Simulation summary

1. the aqueous cleavage of the In-As bond of In(OH)2(H2O)-AsH2 (a cluster model of InAs) by OH⁻, no further explicit waters, etchant at 1 mol/L, hydrolysis: ωB97M-V/C-PCM//B3LYP-D4 (remark: this method missed its lab check; the metal has fewer neighbors than in many solids, so may react far more easily than its film; the metal may hold too few waters; with so few waters the barrier may be far off; ωB97M-V's barriers on metals are below measured ones) activation free energy at 25 °C (largest rise from the reactants or any earlier minimum) 104.7 kJ/mol, log10 of the reaction rate per bond in 1/s from the Eyring equation at 25 °C with 1 M etchant -5.6